Relaxed structures from a DFT study of these cases:
- an O vacancy with added N near the interface of amorphous Al2O3 on monolayer WSe2
- an O vacancy near the interface of amorphous Al2O3 on monolayer WSe2

They can include metastable forms and reference structures, such as a clean host or a free molecule. Learned potentials proposed many of the starting structures, and made any amorphous part.

A periodic cell (Al64H8NO99Se32W16, charge -1), relaxed in r2SCAN+rVV10:
220
Lattice="13.1978 0 0 0 11.4296 0 0 0 19.3007" pbc="T T T"
Se 1.251 1.545 1.534
Se 4.538 1.564 1.491
Se 7.845 1.561 1.497
Se 2.883 4.405 1.498
Se 6.195 4.407 1.506
Se 12.775 4.401 1.527
Se 1.235 7.265 1.496
Se 4.552 7.255 1.477
Se 7.852 7.258 1.495
Se 11.127 7.266 1.507
Se 2.89 10.133 1.481
Se 6.199 10.128 1.472
Se 9.488 10.133 1.49
Se 12.779 10.141 1.494
Se 11.118 1.532 1.576
Se 9.467 4.407 1.558
W 6.19 0.61 3.145
W 1.238 9.184 3.147
W 4.548 9.167 3.134
W 2.903 0.604 3.168
W 9.463 0.591 3.189
W 12.793 0.594 3.196
W 7.824 3.446 3.194
W 1.246 3.457 3.188
W 4.536 3.463 3.169
W 11.127 3.454 3.203
W 2.906 6.311 3.153
W 6.196 6.316 3.164
W 9.485 6.318 3.19
W 12.777 6.314 3.171
W 7.844 9.172 3.153
W 11.134 9.174 3.164
Se 4.551 1.554 4.832
Se 2.895 4.418 4.845
Se 6.177 4.419 4.848
Se 1.249 7.275 4.791
Se 4.551 7.275 4.816
Se 7.831 7.281 4.843
Se 11.138 7.276 4.849
Se 2.907 10.117 4.806
Se 6.186 10.138 4.794
Se 9.482 10.119 4.832
Se 12.785 10.112 4.834
Se 1.253 1.547 4.851
Se 7.816 1.539 4.859
Se 11.12 1.541 4.861
Se 9.474 4.404 4.862
Se 12.789 4.412 4.857
H 1.685 10.677 7.013
H 1.184 7.486 7.062
H 9.346 6.188 7.609
H 7.214 8.522 7.562
O 12.414 0.537 7.717
O 6.566 9.234 7.696
O 9.147 9.508 7.673
O 1.363 10.27 7.824
N 9.049 0.816 7.996
O 1.407 2.34 8.001
O 9.281 5.31 7.996
O 1.079 7.365 8.023
O 3.988 7.284 8.133
Al 10.745 1.033 8.244
O 6.651 5.854 8.151
O 6.88 3.177 8.259
O 11.949 8.8 8.257
Al 7.979 10.699 8.27
O 6.561 0.373 8.437
O 4.17 1.715 8.434
O 11.428 2.797 8.434
O 11.905 5.667 8.373
Al 13.031 2.049 8.524
Al 5.086 8.714 8.507
Al 12.82 10.388 8.546
O 4.175 4.515 8.576
Al 5.213 3.112 8.723
Al 12.592 7.177 8.715
O 4.067 10.137 8.667
Al 7.761 4.702 8.803
Al 7.995 1.93 8.903
Al 10.69 4.486 8.87
Al 5.164 6.1 8.911
Al 10.328 9.348 8.88
Al 4.965 0.213 9.03
Al 2.496 7.136 9.056
Al 2.545 1.859 9.161
Al 2.28 10.107 9.396
O 9.136 3.456 9.454
O 11.238 10.928 9.56
O 5.725 7.784 9.826
O 2.093 5.669 9.911
O 9.846 8.099 9.981
O 0.542 9.883 10.003
O 2.524 0.307 10.063
O 8.244 10.265 10.106
Al 3.399 4.458 10.236
O 2.7 8.479 10.226
O 13.07 1.576 10.275
O 2.373 2.995 10.544
O 5.195 3.145 10.54
O 13.02 7.209 10.488
O 7.648 1.587 10.621
O 7.449 4.784 10.668
O 10.485 5.251 10.675
O 4.74 5.685 10.678
O 4.947 0.442 10.774
Al 11.833 0.502 11.14
Al 8.462 8.759 11.107
Al 9.065 4.134 11.178
Al 0.779 5.79 11.159
O 13.088 4.232 11.296
Al 10.619 7.068 11.313
Al 8.431 0.1 11.384
Al 13.017 9.049 11.404
Al 6.063 1.631 11.499
Al 5.618 7.465 11.515
Al 0.776 2.589 11.581
Al 5.876 4.528 11.588
Al 3.369 0.433 11.702
O 10.12 0.68 11.686
O 11.369 8.644 11.931
O 8.954 7.223 11.957
Al 2.844 8.477 12.011
O 6.787 8.706 12.015
O 10.264 3.219 12.154
Al 11.535 4.485 12.193
O 12.57 10.676 12.217
O 3.44 10.169 12.425
O 6.946 0.242 12.523
O 1.816 6.013 12.517
O 8.927 9.855 12.539
O 1.706 0.839 12.583
O 6.296 6.142 12.645
O 4.234 7.591 12.638
O 1.161 8.662 12.557
O 12.394 1.655 12.684
O 6.448 3.073 12.668
O 11.521 6.232 12.693
O 4.115 1.696 12.856
O 4.352 4.561 13.049
O 1.63 3.28 13.126
Al 10.454 1.694 13.243
O 8.604 4.886 13.175
Al 7.975 6.52 13.15
Al 10.641 9.757 13.173
Al 0.159 0.309 13.493
Al 7.306 9.431 13.584
Al 2.461 4.927 13.738
O 8.582 1.989 13.824
Al 4.854 6.256 13.808
Al 2.576 1.771 13.943
Al 5.028 2.997 13.924
Al 7.787 3.553 13.905
O 12.039 4.062 13.854
Al 7.344 0.787 14.124
O 10.696 11.286 14.099
Al 3.793 10.188 14.155
Al 11.649 6.868 14.316
Al 1.021 8.777 14.295
Al 0.317 3.372 14.42
O 7.77 7.807 14.361
O 10.789 8.463 14.474
O 5.417 9.767 14.643
O 0.334 10.354 14.737
O 3.413 6.012 14.841
O 7.783 10.671 14.803
O 3.163 0.257 14.903
O 5.982 1.587 14.936
O 0.79 1.681 14.903
O 6.393 4.093 14.884
O 2.719 8.909 14.862
O 10.832 2.11 15.014
O 3.508 3.011 14.997
O 0.056 7.461 14.978
O 1.245 4.739 15.079
Al 11.046 3.859 15.351
O 10.953 5.748 15.508
O 5.702 6.749 15.465
Al 10.5 0.452 15.779
O 9.274 3.985 15.981
Al 7.419 7.433 16.104
Al 10.416 8.735 16.206
O 12.647 3.431 16.274
Al 4.25 6.238 16.352
Al 5.62 9.951 16.408
O 8.83 1.002 16.475
O 12.102 0.336 16.601
Al 6.472 4.502 16.581
O 9.25 7.508 16.596
O 9.779 10.277 16.577
Al 0.054 10.386 16.576
Al 8.089 10.719 16.561
Al 3.069 0.323 16.673
Al 5.932 1.565 16.709
Al 0.143 1.67 16.686
Al 9.517 5.74 16.713
Al 2.884 8.769 16.675
Al 3.472 3.293 16.751
Al 0.735 4.637 16.752
Al 0.045 7.625 16.804
O 7.033 9.018 16.833
O 7.62 5.776 16.914
O 4.697 4.608 17.019
O 12.012 8.884 16.951
O 1.204 8.986 17.043
O 3.925 10.189 16.994
O 1.366 0.313 17.117
Al 8.815 2.629 17.059
O 6.449 11.385 17.1
O 4.184 1.678 17.186
O 6.998 2.904 17.277
O 1.877 3.451 17.393
O 3.584 7.402 17.373
O 0.219 6.088 17.518
O 10.414 5.349 18.182
H 11.335 5.645 18.167
O 10.083 2.724 18.26
O 12.671 2.045 18.422
H 11.674 2.23 18.364
H 10.292 3.686 18.395
H 13.065 2.794 18.895

A periodic cell (Al64H8NO99Se32W16, charge -1), relaxed in r2SCAN+rVV10:
220
Lattice="13.1978 0 0 0 11.4296 0 0 0 19.3007" pbc="T T T"
Se 5.493 9.463 1.548
Se 0.565 0.875 1.613
Se 3.839 0.891 1.572
Se 7.151 0.903 1.572
Se 10.451 0.901 1.599
Se 2.186 3.741 1.587
Se 5.496 3.739 1.585
Se 8.79 3.759 1.613
Se 12.079 3.779 1.647
Se 0.529 6.599 1.592
Se 3.841 6.582 1.556
Se 7.152 6.592 1.568
Se 10.439 6.626 1.623
Se 2.189 9.456 1.567
Se 8.802 9.47 1.565
Se 12.091 9.466 1.579
W 2.196 5.648 3.245
W 5.492 5.652 3.239
W 0.543 8.506 3.244
W 3.85 8.491 3.214
W 7.14 8.509 3.218
W 5.495 11.368 3.227
W 8.787 11.369 3.245
W 0.552 2.796 3.273
W 3.84 2.792 3.252
W 7.143 2.793 3.263
W 10.434 2.801 3.28
W 8.787 5.661 3.27
W 12.088 5.673 3.288
W 10.443 8.53 3.259
W 2.211 11.356 3.252
W 12.104 11.362 3.255
Se 0.561 0.881 4.913
Se 3.857 0.883 4.915
Se 7.133 0.88 4.918
Se 10.443 0.875 4.914
Se 2.201 3.752 4.932
Se 5.488 3.751 4.92
Se 8.78 3.752 4.946
Se 12.093 3.753 4.95
Se 0.555 6.605 4.924
Se 3.846 6.601 4.902
Se 7.128 6.623 4.91
Se 10.432 6.634 4.94
Se 2.218 9.433 4.891
Se 5.486 9.456 4.881
Se 8.768 9.46 4.891
Se 12.1 9.466 4.925
H 1.486 8.272 7.21
H 1.62 11.295 7.233
H 9.582 6.28 7.502
O 7.205 8.989 7.634
O 12.267 0.589 7.691
H 7.55 8.081 7.685
O 9.816 10.083 7.714
O 1.4 10.565 7.828
Al 10.507 0.332 7.904
O 1.413 2.124 7.898
N 8.869 0.963 7.974
O 9.513 5.437 7.956
O 1.414 7.704 7.991
O 4.318 7.563 8.074
O 6.956 6.121 8.162
O 11.754 3.302 8.33
O 7.097 3.365 8.313
O 12.104 6.035 8.33
Al 8.084 10.683 8.284
O 4.357 1.894 8.398
Al 12.963 2.133 8.437
O 12.204 8.959 8.361
O 6.319 10.986 8.43
O 4.445 4.751 8.499
Al 5.553 9.194 8.451
O 4.026 10.216 8.582
Al 12.952 10.593 8.642
Al 5.409 3.306 8.695
Al 12.955 7.409 8.722
Al 10.996 4.774 8.825
Al 7.992 4.916 8.817
Al 5.439 6.411 8.853
Al 4.883 0.289 9.045
Al 8.366 2.283 9.001
Al 2.849 7.378 9.002
Al 2.643 2.009 9.056
Al 10.623 9.389 9.075
Al 2.393 10.247 9.38
O 9.367 3.666 9.516
O 11.376 10.969 9.685
O 2.341 5.883 9.806
O 5.965 8.111 9.81
O 9.846 8.118 9.901
O 2.739 0.475 10.007
Al 3.631 4.649 10.135
O 0.715 10.096 10.074
O 8.447 10.363 10.078
O 13.158 1.7 10.22
O 2.86 8.642 10.258
O 2.49 3.205 10.382
O 7.718 1.668 10.52
O 5.297 3.382 10.515
O 0.12 7.402 10.493
O 4.975 5.948 10.614
O 7.643 4.976 10.666
O 10.695 5.46 10.657
O 5.091 0.61 10.754
Al 11.94 0.671 11.128
Al 1.048 5.962 11.086
Al 8.572 8.882 11.113
Al 9.274 4.385 11.215
O 0.093 4.435 11.254
Al 10.741 7.208 11.291
Al 8.568 0.23 11.352
Al 13.19 9.171 11.403
Al 6.192 1.791 11.482
Al 0.917 2.769 11.478
Al 5.765 7.658 11.469
Al 6.046 4.738 11.561
Al 3.518 0.58 11.686
O 10.227 0.891 11.657
O 11.48 8.807 11.755
O 9.119 7.39 11.992
Al 2.997 8.626 12.02
O 6.945 8.873 12.043
O 10.461 3.432 12.158
Al 11.753 4.684 12.169
O 12.62 10.798 12.271
O 3.604 10.33 12.423
O 7.104 0.421 12.499
O 1.862 0.974 12.544
O 2.061 6.183 12.457
O 9.098 10.025 12.501
O 12.548 1.812 12.643
O 6.612 3.246 12.617
O 6.465 6.325 12.63
O 4.412 7.774 12.637
O 1.315 8.836 12.58
O 11.698 6.429 12.674
O 4.279 1.867 12.813
O 4.532 4.744 13.003
O 1.805 3.43 13.052
O 8.77 5.058 13.147
Al 10.858 9.971 13.083
Al 10.601 1.882 13.222
Al 8.125 6.692 13.167
Al 0.309 0.478 13.474
Al 7.487 9.595 13.59
Al 2.663 5.084 13.693
O 8.745 2.171 13.794
O 12.235 4.252 13.83
Al 5.029 6.447 13.789
Al 2.737 1.933 13.899
Al 5.195 3.173 13.883
Al 7.942 3.722 13.863
O 10.818 0.052 14.064
Al 7.516 0.96 14.099
Al 3.967 10.356 14.147
Al 11.835 7.045 14.297
Al 1.196 8.96 14.311
Al 0.506 3.536 14.364
O 7.952 7.983 14.369
O 11.002 8.663 14.401
O 5.586 9.938 14.649
O 0.507 10.537 14.729
O 6.563 4.274 14.844
O 3.595 6.173 14.82
O 7.951 10.848 14.782
O 3.337 0.436 14.88
O 0.958 1.85 14.86
O 6.154 1.769 14.902
O 3.675 3.191 14.946
O 2.894 9.084 14.866
O 11.005 2.295 14.986
O 1.432 4.898 15.023
O 0.239 7.627 14.967
Al 11.234 4.038 15.326
O 5.882 6.927 15.449
O 11.136 5.927 15.489
Al 10.662 0.631 15.744
O 9.46 4.159 15.963
Al 7.6 7.612 16.104
Al 10.595 8.919 16.141
O 12.83 3.603 16.247
Al 4.427 6.418 16.332
O 8.994 1.179 16.437
Al 5.787 10.125 16.412
Al 6.65 4.681 16.544
O 9.95 10.451 16.543
Al 8.261 10.895 16.54
O 12.266 0.511 16.562
O 9.446 7.682 16.565
Al 0.221 10.566 16.557
Al 3.238 0.509 16.651
Al 6.11 1.745 16.678
Al 0.301 1.848 16.659
Al 3.653 3.474 16.704
Al 0.921 4.809 16.701
Al 9.696 5.907 16.69
Al 3.057 8.952 16.678
Al 0.217 7.797 16.788
O 7.211 9.197 16.829
O 7.801 5.951 16.885
O 12.181 9.059 16.912
Al 8.998 2.802 17.034
O 4.878 4.784 16.986
O 1.372 9.163 17.031
O 4.09 10.378 16.994
O 6.62 0.135 17.078
O 1.532 0.499 17.092
O 4.362 1.863 17.151
O 7.178 3.084 17.243
O 2.063 3.63 17.346
O 3.778 7.587 17.358
O 0.416 6.255 17.479
O 10.539 5.453 18.171
H 11.444 5.783 18.239
O 10.259 2.844 18.251
O 12.818 2.183 18.4
H 11.814 2.37 18.359
H 10.45 3.805 18.412
H 0.017 2.899 18.916

A periodic cell (Al64H8NO99Se32W16, net moment 1 μB), relaxed in r2SCAN+rVV10:
220
Lattice="13.1978 0 0 0 11.4296 0 0 0 19.3007" pbc="T T T"
Se 1.036 1.066 1.546
Se 4.315 1.076 1.507
Se 7.628 1.084 1.506
Se 10.914 1.071 1.545
Se 2.665 3.92 1.527
Se 5.974 3.918 1.527
Se 1.014 6.779 1.54
Se 4.325 6.759 1.496
Se 7.635 6.764 1.509
Se 2.664 9.641 1.497
Se 5.971 9.64 1.48
Se 9.277 9.641 1.506
Se 12.566 9.646 1.517
Se 9.257 3.94 1.569
Se 12.558 3.958 1.588
Se 10.922 6.793 1.557
W 4.323 8.676 3.144
W 2.684 0.11 3.183
W 5.972 0.12 3.157
W 9.257 0.114 3.183
W 12.574 0.113 3.193
W 1.031 2.975 3.217
W 4.316 2.973 3.192
W 7.616 2.968 3.209
W 10.906 2.974 3.221
W 2.687 5.822 3.187
W 5.975 5.829 3.182
W 9.269 5.838 3.216
W 12.562 5.848 3.231
W 1.024 8.699 3.181
W 7.614 8.681 3.155
W 10.921 8.695 3.196
Se 4.334 1.059 4.847
Se 1.044 6.793 4.843
Se 4.335 6.787 4.837
Se 2.697 9.625 4.83
Se 5.958 9.643 4.803
Se 9.244 9.632 4.83
Se 1.031 1.056 4.859
Se 7.606 1.052 4.858
Se 10.908 1.051 4.85
Se 2.68 3.925 4.876
Se 5.962 3.93 4.864
Se 9.257 3.922 4.891
Se 12.567 3.924 4.892
Se 7.607 6.799 4.855
Se 10.91 6.805 4.891
Se 12.573 9.646 4.86
H 1.28 7.443 7.032
H 1.668 11.043 7.081
H 9.447 6.241 7.435
O 12.307 0.558 7.697
N 9.264 1.589 7.769
O 6.822 9.052 7.817
O 1.417 10.47 7.816
O 1.352 2.217 7.936
O 9.341 5.434 7.944
H 7.181 8.132 7.864
O 9.53 10.351 7.872
O 1.192 7.577 7.995
Al 10.569 0.445 8.065
O 4.069 7.415 8.128
O 6.611 0.284 8.244
O 6.759 6.162 8.199
O 6.957 3.401 8.34
O 11.896 6.001 8.344
O 12.005 8.965 8.342
O 4.246 1.864 8.403
O 11.617 3.24 8.383
Al 7.809 10.498 8.407
Al 12.916 2.151 8.465
Al 5.13 8.833 8.518
O 4.278 4.676 8.565
O 4.139 10.266 8.595
Al 12.932 10.53 8.573
Al 5.282 3.259 8.734
Al 12.736 7.378 8.732
Al 10.805 4.716 8.838
Al 7.837 4.959 8.838
Al 5.226 6.244 8.934
Al 5.038 0.347 8.96
Al 8.215 2.324 9.019
Al 2.559 1.956 9.088
Al 2.575 7.273 9.058
Al 10.47 9.461 9.105
Al 2.359 10.242 9.373
O 9.215 3.718 9.552
O 11.263 11.021 9.662
O 2.186 5.792 9.889
O 5.731 7.98 9.89
O 9.665 8.186 9.908
O 2.619 0.429 10.035
O 0.629 10.039 10.023
O 8.187 10.367 10.146
O 13.075 1.686 10.239
Al 3.48 4.566 10.229
O 2.781 8.625 10.214
O 7.662 1.657 10.547
O 2.398 3.121 10.451
O 0.01 7.386 10.479
O 5.214 3.306 10.552
O 5.038 0.564 10.707
O 7.491 5.003 10.69
O 10.551 5.467 10.681
O 4.801 5.838 10.688
Al 0.884 5.928 11.148
Al 11.861 0.679 11.154
Al 8.433 8.883 11.183
Al 9.129 4.4 11.261
O 13.16 4.392 11.275
Al 10.613 7.202 11.305
Al 8.455 0.224 11.43
Al 13.087 9.169 11.39
Al 6.09 1.769 11.505
Al 0.814 2.731 11.51
Al 5.924 4.68 11.616
Al 5.635 7.59 11.556
Al 3.451 0.543 11.667
O 10.136 0.862 11.666
O 11.363 8.809 11.72
O 9 7.385 12.018
Al 2.897 8.608 12.01
O 6.801 8.839 12.076
O 10.337 3.412 12.164
Al 11.626 4.658 12.183
O 12.544 10.781 12.247
O 3.533 10.288 12.408
O 6.979 0.416 12.532
O 1.909 6.144 12.51
O 8.979 10.029 12.507
O 1.779 0.927 12.559
O 1.217 8.81 12.559
O 12.456 1.787 12.66
O 6.525 3.223 12.655
O 6.337 6.286 12.682
O 11.605 6.418 12.668
O 4.265 7.718 12.677
O 4.209 1.815 12.805
O 4.416 4.692 13.044
O 1.696 3.389 13.074
O 8.655 5.041 13.147
Al 10.733 9.941 13.092
Al 10.492 1.859 13.232
Al 8.006 6.672 13.191
Al 0.224 0.439 13.486
Al 2.532 5.039 13.73
Al 7.259 9.557 13.661
O 8.644 2.139 13.797
O 12.12 4.225 13.841
Al 4.9 6.386 13.845
Al 2.645 1.887 13.9
Al 5.105 3.13 13.918
Al 7.87 3.707 13.932
O 10.721 0.018 14.064
Al 7.416 0.939 14.136
Al 3.86 10.308 14.146
Al 11.725 7.002 14.307
Al 1.09 8.905 14.302
Al 0.384 3.483 14.38
O 7.802 7.951 14.393
O 10.883 8.621 14.391
O 5.49 9.879 14.642
O 0.399 10.481 14.72
O 7.828 10.81 14.796
O 3.247 0.387 14.878
O 6.048 1.739 14.934
O 0.851 1.798 14.868
O 6.455 4.249 14.876
O 3.466 6.116 14.863
O 2.788 9.037 14.863
O 10.892 2.258 14.992
O 3.57 3.13 14.962
O 0.129 7.578 14.966
O 1.31 4.839 15.053
Al 11.118 3.998 15.335
O 11.008 5.884 15.491
O 5.746 6.887 15.494
Al 10.556 0.591 15.747
O 9.299 4.118 15.906
Al 7.472 7.567 16.133
Al 10.475 8.878 16.137
O 12.702 3.548 16.259
O 8.867 1.138 16.413
Al 4.293 6.363 16.379
Al 5.676 10.083 16.428
O 9.838 10.414 16.544
O 12.161 0.462 16.555
Al 6.524 4.638 16.582
O 9.321 7.641 16.557
Al 0.107 10.512 16.552
Al 8.149 10.855 16.553
Al 3.128 0.456 16.651
Al 5.992 1.702 16.709
Al 0.205 1.795 16.671
Al 3.524 3.413 16.722
Al 0.79 4.749 16.727
Al 9.564 5.869 16.685
Al 2.936 8.9 16.684
Al 0.099 7.744 16.793
O 7.096 9.157 16.844
O 7.678 5.91 16.914
O 12.062 9.006 16.902
Al 8.875 2.76 17.009
O 4.748 4.726 17.017
O 1.253 9.11 17.029
O 3.981 10.322 16.984
O 6.506 0.091 17.096
O 1.426 0.433 17.086
O 4.242 1.808 17.168
O 7.065 3.041 17.265
O 1.924 3.546 17.355
O 3.635 7.538 17.391
O 0.279 6.202 17.49
O 10.172 2.797 18.179
O 10.409 5.404 18.158
H 11.317 5.729 18.21
H 11.715 2.283 18.34
O 12.715 2.098 18.408
H 10.364 3.756 18.356
H 13.089 2.832 18.92

A periodic cell (Al64H8NO99Se32W16, net moment 1 μB), relaxed in r2SCAN+rVV10:
220
Lattice="13.1978 0 0 0 11.4296 0 0 0 19.3007" pbc="T T T"
Se 4.16 0.892 1.537
Se 7.474 0.903 1.54
Se 4.165 6.577 1.525
Se 7.478 6.586 1.541
Se 2.506 9.455 1.532
Se 5.815 9.459 1.513
Se 9.123 9.46 1.539
Se 0.879 0.885 1.569
Se 10.766 0.899 1.567
Se 2.507 3.738 1.555
Se 5.817 3.736 1.556
Se 9.105 3.76 1.595
Se 12.398 3.785 1.632
Se 0.853 6.594 1.564
Se 10.767 6.619 1.6
Se 12.41 9.46 1.552
W 0.875 2.791 3.246
W 4.16 2.79 3.22
W 7.463 2.791 3.238
W 2.521 5.642 3.215
W 5.816 5.647 3.21
W 9.111 5.657 3.247
W 0.866 8.503 3.214
W 4.168 8.491 3.176
W 7.458 8.502 3.188
W 10.763 8.52 3.234
W 2.526 11.359 3.212
W 5.816 11.367 3.191
W 9.107 11.363 3.212
W 12.425 11.363 3.22
W 10.748 2.795 3.255
W 12.412 5.673 3.269
Se 5.799 9.457 4.839
Se 0.879 0.876 4.888
Se 4.176 0.878 4.878
Se 7.456 0.875 4.885
Se 10.761 0.866 4.877
Se 2.523 3.746 4.904
Se 5.805 3.748 4.891
Se 9.1 3.746 4.924
Se 12.414 3.744 4.924
Se 0.885 6.601 4.892
Se 4.172 6.6 4.865
Se 7.449 6.618 4.884
Se 10.754 6.627 4.923
Se 2.54 9.439 4.856
Se 9.084 9.455 4.865
Se 12.423 9.467 4.891
H 1.324 8.264 7.249
H 1.796 10.92 7.158
H 9.497 6.233 7.387
O 12.375 0.553 7.703
N 9.321 1.595 7.772
O 6.887 9.035 7.84
O 1.397 2.197 7.922
O 9.387 5.445 7.924
H 7.244 8.113 7.876
O 1.496 10.372 7.894
O 9.586 10.359 7.858
Al 10.629 0.447 8.037
O 1.226 7.605 7.952
O 4.131 7.412 8.111
O 6.627 0.249 8.229
O 6.793 6.171 8.181
O 7.016 3.406 8.311
O 11.95 5.998 8.337
O 4.289 1.839 8.383
O 11.662 3.243 8.393
O 12.066 8.989 8.352
Al 7.86 10.503 8.396
Al 12.965 2.156 8.466
O 4.33 4.654 8.497
Al 5.201 8.811 8.537
Al 12.995 10.551 8.627
Al 5.336 3.236 8.689
Al 12.772 7.391 8.71
O 4.183 10.213 8.698
Al 10.845 4.725 8.829
Al 7.877 4.974 8.814
Al 5.267 6.229 8.935
Al 5.069 0.326 8.976
Al 8.28 2.352 9.011
Al 2.616 7.232 8.982
Al 2.603 1.919 9.071
Al 10.521 9.481 9.102
O 9.262 3.752 9.546
Al 2.425 10.17 9.525
O 11.313 11.036 9.666
O 2.157 5.736 9.766
O 5.779 7.936 9.909
O 9.713 8.21 9.903
O 2.665 0.418 10.039
Al 3.492 4.536 10.125
O 0.672 10.043 10.087
O 8.243 10.398 10.135
O 13.119 1.684 10.237
O 2.765 8.465 10.268
O 2.436 3.107 10.421
O 7.714 1.683 10.526
O 5.271 3.309 10.507
O 0.008 7.37 10.471
O 5.093 0.603 10.704
O 7.512 5.026 10.661
O 10.59 5.5 10.679
O 4.739 5.804 10.651
Al 0.883 5.896 11.037
Al 11.885 0.71 11.155
Al 8.486 8.931 11.186
O 0.002 4.389 11.284
Al 9.154 4.442 11.251
Al 10.654 7.235 11.301
Al 8.496 0.256 11.424
Al 13.102 9.201 11.434
Al 6.143 1.813 11.472
Al 0.884 2.691 11.521
Al 5.929 4.718 11.57
Al 5.654 7.726 11.599
Al 3.511 0.553 11.67
O 10.169 0.904 11.661
O 11.385 8.845 11.729
O 9.035 7.429 12.013
Al 2.7 8.007 12.036
O 6.838 8.933 12.074
O 10.357 3.452 12.157
Al 11.65 4.69 12.175
O 12.562 10.817 12.272
O 2.035 6.276 12.359
O 3.541 10.359 12.377
O 7.023 0.471 12.522
O 1.764 1.053 12.514
O 9.024 10.081 12.5
O 6.55 3.272 12.63
O 6.367 6.346 12.632
O 1.196 8.783 12.599
O 12.465 1.829 12.655
O 11.642 6.455 12.671
O 4.298 7.731 12.726
O 4.226 1.879 12.793
O 1.745 3.492 13.05
O 4.448 4.736 13.034
O 8.677 5.086 13.126
Al 10.764 9.997 13.096
Al 10.52 1.908 13.23
Al 8.032 6.716 13.175
Al 0.241 0.506 13.489
Al 2.605 5.072 13.7
Al 7.259 9.612 13.677
O 8.672 2.196 13.793
O 12.142 4.263 13.827
Al 2.683 1.93 13.884
Al 5.13 3.161 13.892
Al 7.884 3.755 13.903
Al 4.981 6.394 13.856
O 10.739 0.074 14.07
Al 7.45 0.992 14.126
Al 3.867 10.31 14.065
Al 11.755 7.064 14.304
Al 1.111 8.991 14.329
Al 0.423 3.561 14.36
O 7.816 7.993 14.38
O 10.912 8.68 14.394
O 5.51 9.915 14.621
O 0.427 10.564 14.727
O 3.268 0.416 14.845
O 0.891 1.875 14.844
O 6.477 4.319 14.848
O 3.506 6.16 14.836
O 7.853 10.863 14.793
O 6.082 1.801 14.917
O 3.594 3.189 14.942
O 2.806 9.074 14.875
O 10.919 2.314 14.993
O 1.327 4.953 14.992
O 0.152 7.651 14.978
Al 11.149 4.053 15.327
O 11.042 5.939 15.481
O 5.78 6.922 15.497
Al 10.581 0.652 15.751
O 9.335 4.177 15.903
Al 7.507 7.621 16.129
Al 10.505 8.942 16.14
O 12.752 3.621 16.232
O 8.887 1.195 16.405
Al 4.312 6.415 16.369
Al 5.695 10.138 16.402
O 9.354 7.697 16.549
Al 3.161 0.502 16.614
O 12.192 0.536 16.551
Al 6.554 4.701 16.56
O 9.862 10.474 16.55
Al 0.138 10.59 16.562
Al 8.171 10.912 16.55
Al 6.023 1.76 16.694
Al 0.243 1.87 16.653
Al 3.562 3.467 16.704
Al 0.829 4.838 16.685
Al 9.598 5.922 16.676
Al 2.962 8.959 16.685
Al 0.124 7.82 16.801
O 7.117 9.212 16.827
O 7.714 5.964 16.903
O 12.089 9.082 16.909
Al 8.907 2.818 17.001
O 4.78 4.779 17
O 1.279 9.187 17.036
O 4.01 10.376 16.982
O 6.527 0.145 17.078
O 1.461 0.509 17.067
O 4.271 1.861 17.142
O 7.093 3.102 17.244
O 1.96 3.635 17.31
O 3.647 7.582 17.38
O 0.315 6.272 17.478
O 10.438 5.444 18.146
O 10.207 2.837 18.171
H 11.34 5.78 18.22
H 11.763 2.337 18.338
O 12.765 2.163 18.391
H 10.396 3.794 18.359
H 13.139 2.886 18.917
